First-principles data

crystal  space group  system  functional  remark  result
pristine W(110)  -  surface W atom (bonded to 10 W, and to Si of the adsorbate; level with the adsorbate-free surface's top heavy atom) beside reacted Si(nPr)(OMe)3 (split into C5H13O2Si (on W) and CH3O (on W)), coverage 0.67 per nm²  r²SCAN on r²SCAN+rVV10 geometries  other products may be lower  ground-state QTAIM charge of W -0.02 e; Bader charge on core-ionised W, counting the hole's positive charge -0.68 e
interstitially incorporated W in amorphous SiO2  -  charge 0, mean over cells  r2SCAN  a learned potential made the glass  Bader charge of W at the highest-energy point of the migration path 0.95 e; net spin moment at the migration saddle point 1.5 μB; nearest-neighbor distance of W at the transition state of migration 1.90 Å; deformation energy of the glass at the diffusion transition state 8.43 eV
clean anatase TiO2(101) surface  -  W atom (bonded to 6 C) of intact adsorbed W(CO)6, coverage 0.86 per nm²  r²SCAN on r²SCAN+rVV10 geometries  -  ground-state QTAIM charge of W 1.57 e; Bader charge on core-ionised W, counting the hole's positive charge 1.32 e; number of electrons gained by the adsorbate on core-hole formation from Bader analysis, which overestimates the charge transfer 0.07
extra W atom in organosilicate low-k glass (SiCOH) with one methyl group bonded to each Si  -  charge 0, mean over cells' lowest sites  r2SCAN  the glass is a bond-switching model  q_Bader(W) 1.78 e; total magnetic moment 0.0 μB
2H-WSe2  P63/mmc  Nb on W's site next to a vacancy of Se, 2H polytype, at the measured lattice, charge -1  r2SCAN  -  average partial charge from Bader analysis of 2 tungsten atoms 2.5 Å away from the defect center 0.84 e; average partial charge from Bader analysis of 2 selenium atoms 2.6 Å away from the defect center -0.64 e; net Bader charge of one selenium atom located 2.8 Å from the centre of the defect -0.61 e; average partial charge from Bader analysis of 2 selenium atoms 3.4 Å away from the defect center -0.58 e; average partial charge from Bader analysis of 2 tungsten atoms 3.5 Å away from the defect center 1.05 e; average partial charge from Bader analysis of 2 selenium atoms 3.6 Å away from the defect center -0.60 e
Ni3 Si1  No. 221  W_i migration  r2SCAN  -  net Bader charge of the W atom in the transition state 0.39 e; transition-state tungsten magnetic moment 0 μB; defect relaxation volume in the saddle-point configuration 30.0 Å^3; d_min(W-Ni) at the TS 2.17 Å; d_min(W-Si) at the TS 2.37 Å
Al1 Sc1  No. 221  vacancy-assisted tungsten migration, on Al's site, paired with a vacancy of Al  r2SCAN  -  Bader charge of W in the lowest-energy configuration -2.03 e; magnetic moment of W in the lowest-energy state 0 μB; relaxation volume in the lowest-energy state -3.7 Å^3; minimum W-Sc distance in the ground state 2.89 Å; minimum W-Al distance in the ground state 3.27 Å
Si0.5Ge0.5(100)-(2×1), with one H on each dimer atom  -  W atom (in F5W; bonded to 5 F, and to Si of the surface) of the adsorbed product of the step Si-H* + WF6 → Si-WF5* + HF, coverage 0.82 per nm²  r²SCAN on r²SCAN+rVV10 geometries  one random arrangement of the alloy; the product may have lower forms; less sure, as electrons probably drifted into a level that the hole pulls down  Bader charge on core-ionised W, counting the hole's positive charge 2.33 e; number of electrons gained by the adsorbate on core-hole formation from Bader analysis, which overestimates the charge transfer 0.96
Mo(110), with half a layer of O in threefold hollows (2×1)  -  W atom (bonded to 5 Cl, and to O of the surface) of intact adsorbed WCl5, coverage 0.89 per nm²  r²SCAN on r²SCAN+rVV10 geometries  partly dissociated, with a bond stretched by over 18%; at best metastable, as a reacted form is lower; may include a change of magnetic state  Bader charge on core-ionised W, counting the hole's positive charge 1.75 e; W local magnetic moment (spin part, with core hole) -2.04 μB; number of electrons gained by the adsorbate on core-hole formation from Bader analysis, which overestimates the charge transfer 1.11
Ru(0001) with a quarter monolayer of atomic oxygen adsorbed at hcp hollows in a (2×2) arrangement  -  W atom (bonded to O and 4 Cl, and to O of the surface) of intact adsorbed WOCl4, coverage 0.99 per nm²  r²SCAN on r²SCAN+rVV10 geometries  at best metastable, as a reacted form is lower  ground-state QTAIM charge of W 2.33 e; Bader charge on core-ionised W, counting the hole's positive charge 1.94 e; number of electrons gained by the adsorbate on core-hole formation from Bader analysis, which overestimates the charge transfer 1.08
pristine p(2×2)-reconstructed Ge(100) with buckled dimers  -  W atom (in C5O5W; bonded to 5 C, and to Ge of the surface) of reacted W(CO)6 (split into C5O5W (on Ge) and CO (on Ge)), coverage 0.78 per nm²  r²SCAN on r²SCAN+rVV10 geometries  other products may be lower  ground-state QTAIM charge of W 1.42 e; Bader charge on core-ionised W, counting the hole's positive charge 1.10 e; number of electrons gained by the adsorbate on core-hole formation from Bader analysis, which overestimates the charge transfer 0.40
HfZrO4  Pc  Ga on Hf's site next to W on Hf's site, polar orthorhombic phase, Hf and Zr in alternate (001) planes, charge +1, atom: W with 7 O at 1.84 to 2.23 Å, part of the defect  r2SCAN  -  W Bader charge q (ground state) 3.07 e